DFT results

Calculations on Pt solute at the Σ9(221)[11̄0] STGB in bcc Mo (one solute atom per 0.89 nm²) with GGA-PBEsol (remark: only its sign in r2SCAN was checked against measurements) yield a change in Griffith work of interfacial separation per solute atom (Rice-Wang, negative if embrittling), solute at the energetically preferred site on either fracture surface of 0.02 eV.

With RPBE, we obtain for Ru at the fcc Cu Σ13 (320)[001] symmetric tilt boundary (one solute atom per 0.69 nm²) (remark: only its sign in r2SCAN was checked against measurements) a Δ(2γ_int) per solute atom in the Rice-Wang model, solute in the as-cleaved position (negative = embrittling) of 0.92 eV.